## the reaction CH2CHCH* + O* → CHCHCH* + OH* on Mo(110)
harmonic transition-state theory on optB88-vdW//rev-vdW-DF2 results
remark: the same calculation in rev-vdW-DF2 missed its lab check on barriers
log₁₀(k1/s⁻¹), forward step, per site with θ = 1 for each adsorbed reactant, T = 200 °C: -0.6
log₁₀(k1/s⁻¹), forward step, per site with θ = 1 for each adsorbed reactant, T = 300 °C: 1.7
log₁₀(k1/s⁻¹), forward step, per site with θ = 1 for each adsorbed reactant, T = 400 °C: 3.4
common logarithm of the rate constant of the back reaction in s⁻¹ per site, at 300 °C and unit coverages: 7.6

## C2 dissociation (C2* → 2 C*) over Ru(10-11)
harmonic transition-state theory on optB88-vdW//rev-vdW-DF2 results
remark: the same calculation in rev-vdW-DF2 missed its lab check on barriers
200 °C forward rate constant, log10(k/s⁻¹): 6.3
300 °C forward rate constant, log10(k/s⁻¹): 7.5
400 °C forward rate constant, log10(k/s⁻¹): 8.3
common logarithm of the rate constant of the back reaction in s⁻¹ per site, at 300 °C and unit coverages: -5.4